Computed values

Q: What does r2SCAN+rVV10 give for Au substituting for Ni (next to 9 Ni and 3 Pt) in Pt3Ni5 (C2/m) (1 in 15) (remark: doubtful: it includes the strain energy of another functional's geometry)?
A: The substitution energy E_sub is 0.31 eV.

Q: What does DFT-HSE06 give for Pd substituting for Pt (site 1 of 5) in NbMnPt14 (P4/mmm) (1 in 28) (remark: doubtful)?
A: The substitution energy E_sub is -0.26 eV.

Task: estimate the AM05 result for Cd_Al (site 2 of 2) in D022 niobium trialuminide (substitution level 1/27) (remark: doubtful: it includes the strain energy of another functional's geometry).
Answer: substitution energy E_sub 1.09 eV

Task: estimate the DFT (LDA) result for Br_Se (4-fold site) in Mo6BiSe8 (R-3, rhombohedral) (substitution level 1/16) (remark: doubtful: it includes the strain energy of another functional's geometry).
Answer: substitution energy E_sub 0.09 eV